Relaxed structures from a DFT study of In on Hf's site near the interface of amorphous HfO2 on amorphous In2O3

They can include metastable forms and reference structures, such as a clean host or a free molecule. Learned potentials proposed many of the starting structures, and made any amorphous part.

A periodic cell (Hf39In53O158, charge -1), relaxed in HSE06:
250
Lattice="11 0 0 0 11 0 0 0 26.2338" pbc="T T T"
O 10.858 9.516 0.045
O 9.501 7.19 0.323
Hf 7.695 8.137 0.261
O 5.758 9.461 0.322
O 10.974 4.555 0.422
Hf 5.591 5.494 0.365
O 3.884 6.437 0.537
In 9.796 0.239 0.628
O 1.036 0.863 0.572
In 1.785 5.68 0.56
O 7.708 0.871 0.745
O 2.701 3.678 0.996
O 2.716 9.714 1.105
In 5.711 0.346 1.418
In 0.749 2.905 1.428
In 4.189 8.303 1.361
O 3.767 1.287 1.618
O 6.55 7.097 1.646
O 8.634 9.359 1.707
O 9.899 1.955 1.905
In 10.724 8.323 1.916
In 7.938 2.842 2.051
O 5.575 4.605 2.139
O 1.506 7.222 2.068
In 2.103 0.161 2.46
O 6.105 2.025 2.639
In 4.192 3.078 2.704
O 1.018 4.735 2.895
O 8.297 4.678 3.048
O 0.226 10.142 3.099
O 1.353 1.945 3.291
O 4.205 7.589 3.341
O 5.665 10.21 3.266
In 6.591 5.901 3.446
In 7.497 9.202 3.384
In 10.183 5.312 3.634
O 10.042 7.411 3.733
In 2.368 6.44 3.772
In 10.291 1.41 3.927
O 8.26 1.969 4.084
O 3.486 4.526 4.171
O 7.208 7.555 4.485
O 2.699 10.548 4.493
In 6.349 0.952 4.555
O 4.346 2.029 4.633
O 10.437 3.394 4.744
In 1.576 3.601 4.66
In 4.248 9.055 4.844
O 7.915 10.431 4.977
In 0.834 9.58 5.067
O 2.267 8.018 5.282
O 6.428 5.005 5.397
In 8.325 3.551 5.497
O 1.246 5.571 5.549
In 8.992 7.477 5.641
O 10.716 0.426 5.681
O 9.254 5.453 5.69
In 4.808 3.728 5.797
In 3.225 0.872 6.103
O 5.13 10.725 6.131
O 6.691 2.398 6.173
O 1.825 2.503 6.398
O 10.391 8.846 6.456
O 4.691 7.937 6.606
In 9.025 10.493 6.683
In 10.76 4.879 7.05
In 2.621 6.675 6.955
In 6.046 6.327 7.125
O 4.204 5.217 7.196
O 7.632 7.841 7.186
O 4.231 2.341 7.428
O 9.631 3.029 7.366
In 0.359 1.509 7.504
O 1.921 10.837 7.53
In 6.016 1.31 7.77
In 5.784 9.286 7.873
O 1.612 4.954 8.084
O 7.434 10.727 8.069
O 10.111 6.411 8.331
O 10.177 0.023 8.391
O 7.307 5.114 8.548
O 1.701 7.617 8.521
In 2.989 3.55 8.551
In 0.389 9.183 8.593
O 4.734 10.897 8.901
In 8.291 7.099 9.081
O 5.978 7.604 9.111
O 1.571 2.055 9.303
In 8.719 3.378 9.291
In 2.7 0.222 9.526
O 6.646 2.344 9.486
In 0.754 5.973 9.69
O 9.573 8.823 9.704
O 10.537 4.182 9.796
In 8.646 10.716 10.037
O 4.105 4.133 10.145
In 6.083 4.443 10.117
O 1.449 9.847 10.375
O 9.299 1.685 10.57
In 5.636 0.774 10.696
O 6.666 9.949 10.786
In 0.424 2.762 11.006
O 3.685 1.011 11.215
O 7.88 4.181 11.219
O 7.967 7.223 11.167
In 5.703 7.925 11.181
O 3.599 7.376 11.274
O 1.713 4.705 11.376
O 0.471 7.104 11.375
O 5.785 5.817 11.697
In 9.72 8.21 11.794
In 3.689 5.367 11.922
In 2.008 8.53 11.909
O 8.926 10.152 12.193
O 6.666 1.207 12.383
In 8.302 2.499 12.363
O 1.169 1.65 12.681
O 10.27 3.561 12.655
In 7.735 5.757 12.686
In 0.313 5.378 12.842
In 3.207 2.071 12.921
O 4.346 3.711 13.113
O 5.854 8.635 13.195
O 0.229 9.004 13.225
In 7.019 10.316 13.156
O 9.587 6.674 13.351
O 3.139 9.043 13.579
In 10.173 10.667 13.812
O 9.274 1.495 13.94
O 7.093 3.385 14.039
O 1.477 4.016 14.213
O 4.216 6.106 14.166
O 1.063 6.588 14.349
Hf 0.192 2.562 14.4
O 3.74 0.949 14.572
O 6.971 5.905 14.57
Hf 5.423 4.398 14.761
Hf 4.58 8.077 14.812
In 2.276 10.388 14.84
O 9.04 9.235 14.944
Hf 10.598 7.755 14.998
O 6.934 0.275 15.107
O 0.592 0.569 15.16
O 9.662 3.641 15.207
In 2.481 5.531 15.437
Hf 8.006 2.352 15.567
O 1.092 8.84 15.789
O 6.253 8.223 15.904
O 3.616 3.836 15.96
O 3.891 9.771 16.107
Hf 4.989 0.668 16.188
O 9.587 6.356 16.253
O 6.051 2.553 16.383
O 3.347 7.247 16.353
Hf 7.388 6.722 16.454
O 9.112 0.975 16.57
O 0.607 2.679 16.611
O 5.796 5.301 16.605
Hf 8.17 10.14 16.615
Hf 10.239 4.495 16.911
O 8.274 3.62 17.251
O 1.327 5.085 17.262
O 10.185 9.904 17.337
Hf 0.064 0.76 17.444
Hf 2.294 8.565 17.408
O 6.226 10.628 17.429
O 3.67 1.305 17.585
Hf 2.61 3.177 17.604
O 8.183 8.325 17.635
O 1.678 10.517 17.82
Hf 6.386 4.056 17.997
O 0.649 7.582 18.181
O 7.356 5.846 18.354
O 4.417 3.622 18.525
O 1.48 1.738 18.897
O 10.498 4.443 18.911
Hf 9.959 8.634 18.901
O 8.297 10.441 18.913
O 10.07 1.531 19.094
O 3.234 9.131 19.215
Hf 6.435 9.785 19.205
Hf 2.909 0.235 19.358
Hf 1.098 5.863 19.367
O 3.028 6.382 19.487
O 5.822 7.95 19.469
O 2.114 3.975 19.566
O 4.955 10.938 19.891
O 8.976 7.271 20.019
Hf 0.206 2.96 20.125
O 6.168 4.421 20.151
Hf 7.1 6.434 20.252
O 10.429 9.96 20.346
Hf 8.906 0.612 20.48
Hf 4.091 3.721 20.498
Hf 3.958 7.69 20.508
O 0.416 7.5 20.646
O 7.19 1.835 20.654
O 3.613 1.794 20.815
O 0.277 4.964 21.207
O 7.079 10.282 21.16
O 1.905 10.791 21.193
O 9.573 2.498 21.371
O 8.404 5.184 21.364
O 5.398 6.659 21.509
Hf 5.61 0.851 21.604
Hf 0.801 9.151 21.769
Hf 7.414 3.544 21.86
Hf 9.855 6.578 21.876
O 1.074 2.517 21.999
O 3.176 4.747 21.965
O 2.729 8.115 22.039
O 7.746 7.634 22.113
O 5.347 2.884 22.205
O 9.261 0.15 22.438
O 9.974 8.552 22.697
O 4.226 10.958 22.745
Hf 2.453 1.117 22.8
Hf 7.998 9.576 22.942
Hf 1.298 4.476 23.003
O 6.412 4.835 23.225
O 0.67 6.513 23.181
Hf 10.206 1.813 23.294
Hf 6.371 6.855 23.395
O 6.737 0.368 23.582
O 8.189 2.814 23.551
Hf 4.396 4.425 23.627
O 6.104 8.884 23.694
O 0.798 0.612 23.796
O 2.978 2.849 23.826
O 1.113 9.061 23.857
O 10.752 3.67 24.01
O 9.277 6.278 23.971
O 4.47 6.477 23.957
Hf 2.554 7.336 24.01
O 2.461 5.242 24.51
Hf 4.976 10.341 24.568
Hf 10.439 7.888 24.726
O 3.114 0.484 24.874
O 3.463 8.954 24.935
O 8.548 9.035 24.855
O 9.35 1.162 25.047
Hf 7.414 1.785 25.121
In 9.405 4.709 25.331
O 6.84 6.599 25.409
O 4.97 3.91 25.516
Hf 1.738 10.162 25.549
O 5.46 1.144 25.635
O 1.231 7.345 25.622
In 3.548 2.271 25.891
O 7.831 3.615 26.223

A periodic cell (Hf40In52O158), relaxed in r2SCAN:
250
Lattice="11 0 0 0 11 0 0 0 26.2338" pbc="T T T"
O 10.864 9.521 0.003
Hf 7.701 8.157 0.205
Hf 5.661 5.431 0.31
O 9.512 7.19 0.285
O 5.805 9.478 0.283
O 10.944 4.593 0.407
In 1.816 5.674 0.481
O 3.941 6.386 0.506
In 9.789 0.247 0.642
O 1.028 0.85 0.571
O 7.683 0.925 0.749
O 2.68 3.679 0.983
O 2.76 9.679 1.117
In 4.264 8.261 1.319
In 5.685 0.347 1.405
In 0.716 2.916 1.399
O 3.739 1.282 1.598
O 6.537 7.145 1.609
O 8.648 9.406 1.634
O 9.863 2.003 1.915
In 10.738 8.319 1.854
In 7.875 2.873 2.037
O 1.523 7.201 2.016
O 5.591 4.579 2.102
In 2.091 0.152 2.452
O 6.07 2.003 2.668
In 4.182 3.066 2.682
O 0.957 4.707 2.881
O 0.204 10.139 3.048
O 8.174 4.687 3.158
O 5.607 10.178 3.245
O 1.306 1.936 3.287
O 4.305 7.454 3.336
In 7.491 9.229 3.299
In 6.319 6.026 3.447
In 10.118 5.35 3.558
In 2.374 6.409 3.707
O 9.982 7.453 3.666
In 10.247 1.46 3.955
O 8.217 1.991 4.089
O 3.492 4.517 4.127
O 7.096 7.637 4.464
O 2.678 10.552 4.49
In 6.318 0.938 4.596
O 4.311 2.005 4.645
In 1.585 3.576 4.615
In 4.257 9.037 4.798
O 10.405 3.452 4.854
O 7.913 10.435 4.931
In 0.793 9.567 5.013
O 2.262 8.026 5.176
In 8.137 3.715 5.313
O 6.326 5.064 5.389
O 1.283 5.589 5.477
O 9.194 5.537 5.641
In 8.894 7.554 5.564
O 10.708 0.445 5.69
In 4.761 3.697 5.819
In 3.209 0.85 6.129
O 5.106 10.677 6.129
O 6.667 2.436 6.213
O 1.833 2.528 6.393
O 10.353 8.845 6.43
O 4.603 7.909 6.613
In 8.992 10.522 6.669
In 10.779 4.821 6.806
In 2.628 6.697 6.868
O 4.13 5.186 7.189
In 5.97 6.324 7.192
O 7.574 7.9 7.154
In 0.335 1.571 7.527
O 4.202 2.313 7.478
O 9.797 3.1 7.589
O 1.89 10.859 7.581
In 6.04 1.408 7.917
In 5.724 9.338 7.852
O 1.524 4.96 8.043
O 7.416 10.77 8.077
O 10.137 0.063 8.393
O 9.845 5.985 8.424
O 1.577 7.66 8.356
In 0.439 9.351 8.53
In 2.959 3.603 8.557
O 7.226 5.132 8.569
O 4.721 10.905 8.98
In 8.204 7.193 9.054
O 5.948 7.649 9.098
O 1.537 2.095 9.325
In 9.05 3.938 9.364
In 0.661 6.136 9.503
In 2.72 0.299 9.584
O 9.638 8.768 9.616
O 6.494 2.276 9.723
In 8.647 10.79 10.014
O 4.09 4.343 10.066
In 6.106 4.335 10.174
O 10.775 4.457 10.425
O 1.464 9.864 10.377
O 9.409 1.793 10.545
O 6.691 9.942 10.834
In 5.55 0.737 10.901
In 0.429 2.559 11.106
O 7.983 4.225 11.213
O 7.983 7.26 11.16
In 5.747 7.933 11.195
O 3.583 1.123 11.331
O 3.652 7.349 11.276
O 0.649 7.01 11.354
O 5.845 5.807 11.718
In 9.812 8.173 11.697
O 2.017 4.127 11.852
In 2.089 8.541 11.884
In 3.772 5.341 11.964
O 9.07 10.161 12.067
In 8.366 2.484 12.341
O 6.79 1.135 12.464
In 0.322 5.25 12.636
In 7.758 5.767 12.71
O 0.995 1.329 12.824
O 10.337 3.432 12.809
In 3.009 2.345 13.001
O 4.569 3.669 13.145
O 5.906 8.613 13.234
O 0.286 8.915 13.165
In 7.213 10.234 13.204
O 9.64 6.64 13.261
O 3.178 9.035 13.585
In 10.399 10.739 13.595
O 9.249 1.41 13.99
O 7.241 3.461 14.01
O 4.124 6.061 14.204
O 1.652 3.766 14.394
O 0.998 6.338 14.359
Hf 0.178 2.494 14.539
O 3.688 1.045 14.576
O 6.937 5.957 14.585
Hf 5.528 4.338 14.787
Hf 4.608 8.068 14.801
O 9.037 9.26 14.816
In 2.305 10.431 14.815
Hf 10.585 7.731 14.905
O 6.933 0.283 15.121
O 0.576 0.521 15.288
O 9.67 3.618 15.255
Hf 2.494 5.48 15.446
Hf 8.009 2.302 15.545
O 1.11 8.763 15.7
O 6.246 8.268 15.931
O 3.627 3.906 16.01
Hf 4.987 0.662 16.134
O 3.921 9.76 16.066
O 9.553 6.387 16.223
O 6.019 2.624 16.251
O 3.296 7.184 16.327
Hf 7.377 6.749 16.473
O 9.096 0.974 16.628
O 5.792 5.346 16.643
Hf 8.189 10.136 16.555
O 0.565 2.677 16.722
Hf 10.174 4.522 16.933
O 1.379 5.112 17.178
O 8.261 3.587 17.261
O 10.194 9.846 17.258
Hf 2.253 8.548 17.38
O 6.254 10.684 17.431
Hf 0.054 0.725 17.466
O 3.678 1.286 17.566
Hf 2.615 3.119 17.632
O 8.132 8.357 17.658
O 1.686 10.487 17.784
Hf 6.4 4.072 18.003
O 0.647 7.563 18.171
O 7.438 5.828 18.352
O 4.441 3.578 18.516
O 1.491 1.686 18.931
O 10.528 4.473 18.907
Hf 9.952 8.656 18.882
O 8.361 10.428 18.912
O 10.062 1.557 19.105
O 3.21 9.087 19.184
Hf 6.489 9.762 19.159
Hf 2.929 0.194 19.343
Hf 1.118 5.87 19.38
O 5.837 7.928 19.42
O 2.116 3.954 19.535
O 3.067 6.329 19.483
O 4.959 10.873 19.869
O 9.016 7.268 19.999
Hf 0.213 2.955 20.123
O 6.177 4.44 20.137
Hf 7.126 6.439 20.239
O 10.481 9.969 20.313
Hf 8.903 0.63 20.476
Hf 4.113 3.722 20.485
Hf 3.987 7.674 20.476
O 7.19 1.843 20.618
O 0.47 7.48 20.647
O 3.653 1.781 20.773
O 7.092 10.288 21.134
O 0.299 4.963 21.206
O 1.943 10.782 21.182
O 8.425 5.183 21.349
O 9.56 2.534 21.381
O 5.423 6.655 21.494
Hf 5.6 0.847 21.555
Hf 0.836 9.148 21.742
Hf 7.444 3.538 21.846
Hf 9.879 6.575 21.86
O 1.082 2.509 21.981
O 3.18 4.745 21.951
O 2.772 8.104 22.019
O 7.761 7.649 22.068
O 5.357 2.888 22.185
O 9.274 0.162 22.425
O 10 8.565 22.663
O 4.242 10.961 22.73
Hf 2.446 1.1 22.799
Hf 8.013 9.584 22.914
Hf 1.311 4.469 23.003
O 6.437 4.828 23.217
O 0.674 6.512 23.196
Hf 10.208 1.822 23.302
Hf 6.408 6.851 23.368
O 6.762 0.378 23.578
O 8.196 2.852 23.569
Hf 4.42 4.417 23.597
O 6.127 8.879 23.682
O 0.788 0.62 23.792
O 2.97 2.847 23.805
O 1.159 9.076 23.819
O 9.258 6.304 23.927
O 4.502 6.467 23.933
O 10.761 3.681 24.011
Hf 2.597 7.34 23.98
O 2.474 5.246 24.514
Hf 4.997 10.345 24.545
Hf 10.464 7.899 24.688
O 8.577 9.055 24.821
O 3.104 0.454 24.858
O 3.512 8.928 24.936
O 9.339 1.19 25.059
Hf 7.391 1.796 25.104
In 9.369 4.737 25.304
O 6.885 6.589 25.38
O 4.963 3.877 25.485
O 5.441 1.149 25.617
O 1.274 7.404 25.605
Hf 1.765 10.109 25.559
In 3.513 2.26 25.866
O 7.745 3.697 26.226

A periodic cell (Hf79In105O316, charge +1), relaxed in HSE06:
500
Lattice="11 11 0 -11 11 0 0 0 26.2338" pbc="T T T"
O -0.129 9.501 0.027
O -0.128 20.497 0.017
Hf -3.295 8.117 0.224
Hf 7.734 8.12 0.248
Hf -5.367 5.455 0.33
O -1.488 7.176 0.301
O -5.234 9.447 0.318
O 5.801 9.463 0.299
Hf -5.418 16.507 0.344
O -1.464 18.174 0.314
O -0.034 4.54 0.394
O -0.003 15.54 0.398
In 1.786 5.653 0.523
O 3.876 6.444 0.536
In 1.823 16.645 0.511
O 3.921 17.402 0.479
In -1.186 11.228 0.643
O 1.04 11.845 0.581
O -9.984 11.854 0.592
In 9.812 11.227 0.666
O -3.289 11.858 0.759
O 7.716 11.887 0.754
O 2.685 3.667 1.009
O 2.705 14.655 0.992
O -8.27 9.712 1.1
O 2.721 9.681 1.128
In -6.837 8.263 1.314
In 4.248 8.311 1.343
In 0.721 2.899 1.43
In -5.308 11.34 1.41
In 5.719 11.351 1.409
In 0.746 13.897 1.426
O -4.452 7.077 1.587
O 6.532 7.117 1.623
O -7.245 12.29 1.623
O 3.77 12.273 1.606
O -2.361 9.356 1.667
O 8.654 9.367 1.681
In -0.28 8.316 1.882
O -1.108 12.958 1.92
In -0.226 19.289 1.884
O -1.128 1.973 1.955
In -3.074 13.842 2.047
In 7.905 13.864 2.04
O 1.585 18.202 2.021
O 1.45 7.15 2.056
O -5.417 15.616 2.121
O 5.556 15.598 2.125
In -8.918 11.16 2.455
In 2.096 11.159 2.458
O -4.906 13.018 2.64
O 6.09 13.024 2.651
In -6.797 14.093 2.686
In 4.178 14.067 2.699
O 0.914 4.668 2.9
O 0.986 15.732 2.909
O 0.204 10.143 3.073
O -2.741 15.672 3.084
O 0.257 21.083 3.058
O -2.81 4.694 3.176
O 1.299 1.929 3.327
O -6.711 7.499 3.33
O 4.215 7.593 3.332
In -3.508 9.276 3.333
O -5.375 10.224 3.28
O 5.649 10.221 3.256
O 1.34 12.949 3.299
In -4.686 6.051 3.439
In 7.502 9.256 3.355
In -4.446 16.938 3.439
In -0.872 5.366 3.607
In -0.849 16.317 3.632
In 2.382 6.456 3.735
O -0.992 7.448 3.716
O -0.921 18.412 3.722
In 2.35 17.413 3.758
In -0.727 12.444 3.947
In -0.756 1.525 4.01
O 3.474 4.552 4.134
O -2.762 12.991 4.105
O 8.219 13.034 4.106
O 3.464 15.523 4.164
O -3.862 7.643 4.436
O 7.219 7.598 4.44
O -8.306 10.556 4.506
O 2.655 10.58 4.517
In 1.593 3.6 4.623
In -4.678 11.983 4.571
In 6.32 11.978 4.594
O -6.679 13.07 4.646
O 4.329 13.038 4.653
In 1.553 14.601 4.666
In -6.76 9.054 4.801
In 4.222 9.086 4.813
O -0.585 14.415 4.798
O -0.601 3.483 4.928
In 0.778 9.584 5.033
O -3.11 10.452 4.972
O 7.905 10.482 4.957
In 0.809 20.575 5.025
O 2.232 8.049 5.224
O 2.26 19.014 5.228
In -2.911 3.78 5.273
O -4.704 5.111 5.382
O -4.625 16.065 5.408
O 1.288 5.596 5.51
In -2.723 14.601 5.484
In -2.104 7.562 5.577
O 1.236 16.579 5.564
In -2.031 18.516 5.619
O -0.287 0.461 5.697
O -1.809 5.547 5.723
O -0.295 11.462 5.706
O -1.787 16.49 5.681
In 4.739 14.748 5.821
In -6.224 14.766 5.813
O 5.089 10.711 6.121
In -7.801 11.906 6.108
In 3.208 11.883 6.135
O -5.889 10.779 6.158
O -4.342 13.446 6.192
O 6.662 13.494 6.204
O 1.813 2.558 6.408
O -0.675 8.88 6.448
O 1.822 13.533 6.423
O -0.625 19.878 6.438
O 4.618 7.948 6.598
O -6.355 7.98 6.594
In 9.015 10.538 6.668
In -2.005 10.559 6.678
In -0.211 4.791 6.836
In 2.632 6.73 6.887
In -0.272 15.925 7.024
In 2.556 17.708 6.953
In 6.007 6.376 7.15
O 4.154 5.237 7.232
In -5.048 6.367 7.183
O -3.417 7.877 7.171
O 7.601 7.881 7.166
O 4.121 16.243 7.214
O -1.386 14.101 7.444
In 0.32 12.619 7.544
O -6.811 13.398 7.472
O 4.21 13.366 7.461
In 0.37 1.546 7.562
O -9.083 10.906 7.573
O 1.877 10.908 7.61
O -1.09 3.116 7.752
In -5.27 9.377 7.82
In 5.734 9.378 7.839
In -5.016 12.384 7.811
In 6.045 12.454 7.889
O 7.419 10.822 8.039
O 1.529 5.008 8.084
O -3.588 10.791 8.08
O 1.538 15.978 8.132
O 1.521 7.7 8.336
O -0.94 17.4 8.347
O 10.16 11.049 8.405
O -0.878 11.121 8.408
In 0.427 9.414 8.545
O 1.661 18.65 8.536
In 2.945 3.632 8.571
O -3.828 5.197 8.601
O -1.185 5.924 8.58
In 2.96 14.608 8.564
O -3.777 16.16 8.608
In 0.364 20.222 8.596
O 4.718 10.955 8.939
O -6.272 10.959 8.957
In -2.835 7.202 9.073
O -5.079 7.734 9.096
O 5.926 7.688 9.071
In -2.739 18.161 9.072
O 1.557 2.112 9.4
O 1.534 13.135 9.373
In -2.316 14.489 9.362
In -1.873 3.981 9.475
In 0.67 6.202 9.515
In -8.293 11.275 9.547
O -4.465 13.426 9.546
O -1.391 8.822 9.648
In 2.709 11.338 9.588
O 6.514 13.306 9.704
In 0.688 17.007 9.728
O -1.443 19.839 9.673
In -2.375 10.781 10.033
In 8.649 10.809 9.973
O -0.53 15.273 9.979
O 4.059 15.172 10.173
In 6.077 15.349 10.158
In -5.026 15.477 10.169
O 3.921 4.306 10.254
O -9.58 9.92 10.39
O 1.461 9.893 10.375
O -1.617 1.886 10.614
O -0.039 4.458 10.564
O -1.765 12.756 10.608
O -4.339 10.031 10.836
O 6.728 9.973 10.761
In 5.618 11.732 10.837
In -5.379 11.856 10.766
In -5.369 7.98 11.148
In 5.714 7.997 11.129
In 0.419 13.883 11.136
In 0.366 2.482 11.153
O -3.086 7.341 11.156
O -3.058 18.272 11.165
O -3.021 4.306 11.261
O 3.563 7.379 11.272
O 3.664 11.981 11.341
O -7.351 12.097 11.263
O -3.207 15.218 11.28
O 3.57 18.395 11.275
O 0.557 7.068 11.36
O 0.452 18.138 11.425
O 1.668 15.769 11.522
O -5.248 5.837 11.658
O 5.79 5.915 11.699
In -1.272 8.261 11.729
In -1.307 19.244 11.787
In 2.021 8.589 11.894
In 3.667 16.374 11.941
In 1.986 19.566 11.869
O 9.064 10.278 12.015
In 3.787 5.459 12.122
O -2.054 10.196 12.172
In -2.696 13.563 12.423
In 8.292 13.562 12.413
O 1.9 4.205 12.549
O 6.782 12.146 12.471
O -4.344 12.253 12.475
In 0.041 5.399 12.621
In -3.398 5.908 12.692
In -3.303 16.821 12.735
O 1.018 1.385 12.813
O 1.138 12.746 12.765
O -0.779 14.665 12.848
O -0.719 3.53 12.953
In -7.745 13.122 12.99
In 3.175 13.121 12.997
In 0.238 16.491 12.987
O 5.83 8.719 13.123
In -3.989 10.313 13.132
O -6.411 14.672 13.113
O 4.453 14.686 13.11
O -5.163 8.621 13.173
O 0.197 8.924 13.202
In 7.219 10.247 13.21
O -1.502 6.728 13.274
O 0.226 19.98 13.279
O -1.495 17.769 13.392
O -7.87 9.072 13.532
In 10.351 10.813 13.54
O 3.113 9.066 13.581
In -0.851 10.654 13.809
O 1.874 3.696 13.92
O -1.699 12.547 13.994
O 9.291 12.529 14.032
O 7.221 14.426 14.137
O 4.099 6.138 14.156
O -3.748 14.499 14.163
O 4.025 17.068 14.177
O 1.498 15.072 14.286
O 0.811 6.17 14.466
Hf 0.14 2.538 14.561
O -4.192 5.966 14.569
O 8.835 9.415 14.604
O -7.266 11.938 14.579
O 3.677 11.988 14.633
Hf 0.181 13.607 14.556
O -4.24 17.004 14.585
Hf -6.503 8.076 14.747
Hf 4.593 8.152 14.727
O 0.815 17.505 14.744
In -8.741 10.434 14.787
Hf -5.567 15.322 14.83
Hf 5.423 15.31 14.804
O -1.989 9.19 14.923
In 2.259 10.401 14.881
Hf -0.439 7.684 14.961
O -4.006 11.276 15.118
O 0.531 11.48 15.107
Hf -0.531 18.992 15.135
O 0.5 0.506 15.202
O 6.917 11.351 15.156
In 2.507 5.61 15.536
Hf 2.438 16.496 15.524
Hf -3.033 13.222 15.587
Hf 7.968 13.186 15.62
O -1.284 14.602 15.639
O -1.264 3.542 15.674
O 1.127 8.684 15.697
O 1.191 19.892 15.728
O 6.332 8.469 15.752
O 3.62 3.854 15.921
O -4.852 8.342 15.85
O 3.616 14.856 15.91
O 3.938 9.774 16.049
O -7.155 9.749 16.086
O -1.672 6.446 16.202
Hf -6.045 11.602 16.22
Hf 4.969 11.637 16.206
O -5.073 13.567 16.243
O 5.933 13.625 16.247
O -1.784 17.497 16.253
O 3.315 18.206 16.321
Hf -3.778 6.837 16.427
O 3.473 7.297 16.361
O 0.995 2.481 16.507
Hf 8.082 10.035 16.49
O 0.971 13.391 16.541
Hf -3.828 17.817 16.462
Hf -2.785 10.125 16.61
O 9.169 11.79 16.606
O -1.811 11.914 16.566
O -5.248 5.37 16.677
O -5.271 16.344 16.726
O -1.02 20.207 16.874
Hf -1.565 4.684 17.285
O -0.773 9.791 17.291
Hf -1.583 15.702 17.261
Hf 0.138 0.84 17.408
O 1.718 5.081 17.426
Hf 2.279 8.516 17.384
Hf 0.12 11.712 17.449
O 1.755 16.04 17.366
Hf 2.27 19.559 17.374
O -2.947 3.217 17.473
O -4.716 10.675 17.451
O 6.281 10.707 17.493
O -2.958 14.232 17.454
Hf 2.6 3.204 17.617
O -7.327 12.139 17.618
Hf 2.585 14.1 17.621
O -2.973 8.358 17.7
O 1.744 10.472 17.714
O 3.757 12.213 17.668
O 7.789 8.345 17.798
O -9.555 10.416 17.95
Hf -4.738 14.978 18.023
Hf 6.262 15.006 17.987
O 0.668 7.5 18.146
O 0.685 18.477 18.118
O -3.303 5.618 18.222
O -3.331 16.597 18.265
O 4.41 14.517 18.536
O -6.58 14.416 18.571
O -0.395 4.431 18.816
O 8.521 10.347 18.82
O -0.375 15.427 18.771
Hf -1.059 19.598 18.836
O 1.512 1.728 18.904
Hf -0.991 8.619 18.915
O -2.622 10.423 18.9
O 1.51 12.634 18.951
O -0.894 1.557 19.057
Hf 6.604 9.653 19.134
O -0.906 12.532 19.071
O 3.144 9.024 19.214
O -7.782 9.08 19.168
Hf -4.475 9.698 19.157
O -5.124 7.832 19.336
Hf 1.214 16.809 19.342
Hf 1.224 5.821 19.363
O 5.83 7.837 19.412
Hf 2.972 11.141 19.352
Hf -8.082 11.186 19.376
O 3.151 6.271 19.614
O 2.138 14.868 19.62
O 3.139 17.284 19.564
O 2.145 3.904 19.661
O 4.983 10.677 19.931
O -6.032 10.774 19.912
O -1.955 18.196 19.924
O -1.969 7.202 19.955
Hf 0.252 13.91 20.127
O -4.861 15.46 20.095
O 6.17 15.453 20.075
Hf 0.253 2.934 20.151
Hf -3.839 6.391 20.216
Hf -3.854 17.391 20.225
O -0.492 9.941 20.316
O -0.502 20.893 20.279
Hf 8.971 11.572 20.442
Hf -6.976 7.682 20.482
Hf 4.028 7.68 20.531
Hf -2.067 11.606 20.465
Hf -6.911 14.673 20.536
Hf 4.106 14.657 20.504
O 0.463 7.465 20.623
O -3.795 12.804 20.647
O 7.229 12.78 20.622
O 0.481 18.424 20.616
O -7.346 12.708 20.816
O 3.714 12.69 20.758
O -3.87 10.23 21.118
O 7.218 10.231 21.065
O 0.291 4.915 21.19
O 1.964 10.737 21.216
O -9.077 10.753 21.213
O 0.292 15.896 21.166
O -2.564 5.127 21.314
O -2.571 16.128 21.311
O -1.394 2.454 21.364
O -1.395 13.469 21.366
O 5.476 6.636 21.52
O -5.521 6.67 21.469
Hf 5.642 11.765 21.53
Hf -5.372 11.779 21.573
Hf 0.844 20.086 21.727
Hf 0.865 9.101 21.765
Hf 7.449 14.484 21.844
Hf -1.088 17.518 21.84
Hf -1.097 6.532 21.853
Hf -3.559 14.497 21.87
O 1.103 2.466 22.008
O 3.202 4.709 22.008
O -3.205 7.579 22.043
O 1.114 13.455 21.984
O 3.206 15.693 21.965
O -3.198 18.569 22.031
O 2.782 19.076 22.015
O 2.783 8.074 22.065
O 5.386 13.843 22.145
O -5.631 13.856 22.172
O -1.704 11.114 22.413
O 9.337 11.101 22.399
O -0.986 8.515 22.665
O 4.28 10.944 22.749
O -0.985 19.497 22.651
O -6.745 10.921 22.752
Hf -8.515 12.069 22.821
Hf 2.486 12.059 22.81
Hf -2.964 9.542 22.911
Hf 8.053 9.539 22.899
Hf 1.327 4.447 23.015
Hf 1.333 15.428 22.988
O 0.7 17.457 23.149
O -4.557 4.793 23.183
O 0.704 6.473 23.167
O -4.545 15.785 23.226
Hf -0.76 1.765 23.302
Hf -0.764 12.763 23.297
Hf -4.578 6.818 23.363
Hf 6.446 6.814 23.384
O -2.781 2.787 23.542
O 6.804 11.313 23.547
O -2.781 13.772 23.543
O 6.147 8.844 23.631
O -4.232 11.323 23.561
Hf -6.562 15.388 23.641
Hf 4.433 15.384 23.61
O -4.854 8.841 23.674
O 1.153 9.029 23.849
O -10.168 11.585 23.841
O 0.829 11.578 23.813
O -7.993 13.813 23.836
O 3.009 13.808 23.813
O 1.144 20.023 23.823
O -1.703 6.249 23.931
O -1.705 17.238 23.935
O 4.513 17.437 23.909
O -0.228 3.633 24
O 4.537 6.431 23.981
Hf 2.606 7.305 24.022
O -0.217 14.626 23.992
Hf 2.596 18.303 23.984
O 2.487 5.215 24.526
Hf 5.023 10.302 24.55
O 2.494 16.208 24.491
Hf -5.989 10.303 24.565
Hf -0.536 7.866 24.704
Hf -0.532 18.854 24.697
O -2.422 8.999 24.817
O 8.573 8.974 24.808
O -7.513 8.913 24.932
O 3.509 8.918 24.948
O -7.856 11.446 24.885
O 3.144 11.437 24.877
O -1.633 12.115 25.044
O 9.366 12.119 25.051
Hf -3.565 12.746 25.123
Hf 7.435 12.746 25.105
In -1.594 4.682 25.295
In -1.573 15.668 25.304
O -4.115 6.557 25.373
O -4.115 17.569 25.408
Hf -9.255 10.131 25.527
O -6.02 14.886 25.539
O 4.992 14.867 25.499
O 1.253 7.334 25.609
Hf 1.763 10.122 25.557
O -5.522 12.119 25.621
O 5.488 12.113 25.603
O 1.257 18.314 25.589
In 3.558 13.242 25.878
In -7.454 13.251 25.896
O -3.176 3.615 26.217
O -3.133 14.573 26.207
